Calculated properties

Formula & Space group & Case & Method & Remark & Theoretical E_g [eV] \\
\hline
Mn2N & Pbcn & spins ferromagnetic & optPBE-vdW & - & 0.00 \\
Na2ZrSeO6 & R-3, rhombohedral & +2% biaxial strain parallel to (0001) & M06-HF & - & 11.10 \\
Zn6Te5Se & I222 & - & hybrid DFT (HSE06) & - & 1.30 \\
Pd7Ni2Sn2Sb & P-3m1, trigonal & under 4 GPa pressure & DFT-PBEsol & - & 0.00 \\
RePd12 & Im-3, cubic & - & hybrid DFT (HSE06) & - & 0.00 \\
Ba4PbO5 & I4, tetragonal & - & DFT-PBEsol & doubtful & 2.22 \\
Cd2CuHgTe4 & Pmm2, orthorhombic & - & hybrid DFT (HSE06) & - & 0.00 \\
C8H28F6N2O4V2 & P-1, triclinic & under 1 GPa pressure & HSE06+D3(BJ) & - & 4.52 \\